1. ZnTe in P6422, Au at the Zn position, 1 in 12: MS-PBEl (remark: doubtful: it includes the strain energy of another functional's geometry) ΔE_sub 0.79 eV